CaSbCl (Fmmm) by PBE → density of states N(E) averaged over approximately EF ± 0.2 eV 0.157 states/eV per atom